Simulation summary

With PBE, we obtain for the (11-20) surface of LiGaSe2 in R3m (6.1 Å film) an ionization potential of 5.83 eV. With BLYP, we obtain for Mg7Ti in P-6m2 an electronic density of states near the Fermi level (within about 0.4 eV) of 0.708 states/eV per atom, a spin polarization ratio near the Fermi energy of 11.87 % and a maximum site-projected spin moment of 1.324 Bohr magnetons. With PBEsol, we obtain for a two-dimensional crystal of 1T-platinum diselenide (5 layers) an electronic density of states near the Fermi level (within about 0.2 eV) of 0.211 states/eV per atom. Calculations on a neutral Mo vacancy (site 2 of 2) in trigonal TiMoN2 in P3m1, #156 (32-atom cell) with PBEsol yield an electronic density of states near the Fermi level (within about 0.4 eV) of 0.492 states/eV per atom. With HSE06, we obtain for the (0001) surface of α-quartz GeO2 in P3121 (17.1 Å film) an EA of 4.57 eV. When bulk Sb (amorphous) is measured, the band gap is 0.1 eV. Calculations on the rhombohedral antimony(0001) surface in R-3m, #166 (3.7 Å film) with PBEsol yield a computed E_gap of 0.93 eV. With PBEsol, we obtain for Ti at the Sb position (site 1 of 3) in a sheet of BiSb3Se6 (1 in 6) a substitution energy E_sub of -1.80 eV. Calculations on a (001) film of MnTe2 (about 8 Å thick, with Sn for the outermost Mn) with r2SCAN yield an electronic density of states near the Fermi level (within about 0.2 eV) of 0.412 states/eV per atom, a spin polarization ratio near the Fermi energy of 22.95 % and a maximum site-projected spin moment of 3.505 Bohr magnetons. With PBE+D3, we obtain for a neutral Ca vacancy in CsCaBr3 in P63/mmc (30-atom cell) a total magnetization of the cell of 2 Bohr magnetons. With r2SCAN, we obtain for trigonal TaW2MoN4 in P3m1, #156 an electronic density of states near the Fermi level (within about 0.2 eV) of 0.307 states/eV per atom. With PBE, we obtain for the zinc-blende mercury selenide(110) surface in F-43m, #216 (20.0 Å film) a surface energy per unit area of 0.14 J/m^2. Calculations on a neutral P vacancy (next to 4 Al) in tetragonal InAlPSb in P-4m2, #115 (32-atom cell, from the pure elements) with MACE-MPA-0 (machine-learned potential) yield a formation energy of 3.08 eV. Calculations on the rock-salt lead selenide(110) surface in Fm-3m, #225 (8.6 Å film) with r2SCAN yield an ionization potential of 4.81 eV. With HSE06@PBE, we obtain for orthorhombic Ga3As2Sb in Imm2, #44 a computed minimum direct band gap of 0.798 eV. With PET-OMat-S (machine-learned potential), we obtain for trigonal Zr10CuAuSn6 in P-31m, #162 a Hill-averaged shear modulus G_H of 60.86 GPa, a Hill Young's modulus E_H of 153.5 GPa, a highest Gamma-point phonon wavenumber of the calculated cell of 228.5 1/cm, a mixing enthalpy with respect to P63/mcm Zr5CuSn3 and P63/mcm Zr5AuSn3 of -1.679 meV atom⁻¹, a Poisson's ratio from the Hill-averaged bulk and shear moduli of 0.261 and a polycrystalline longitudinal sound velocity of 4.843 km/s. Calculations on monoclinic La2In9Ga3 in Cm, #8 with PET-OMat-S (machine-learned potential) yield an E_form of -0.26 eV/atom.